Simulation summary

| Compound | Symmetry | System | Theory | Remark | ω_max(Γ) [cm⁻¹] |
|---|---|---|---|---|---|
| tetragonal CuAsN2 | I-42d, tetragonal | - | GAM | without LO-TO splitting | 769 |
| PdCu4 | I4/m | +2.25% uniaxial strain along [001] | r2SCAN | without LO-TO splitting | 226 |
| tetragonal AgCuCdSiTe4 | I-4, tetragonal | - | SevenNet-l3i5 (machine-learned potential) | without LO-TO splitting | 323 |
| tetragonal Rh5Ru | P4/mmm, tetragonal | - | PBEsol | without LO-TO splitting | 243 |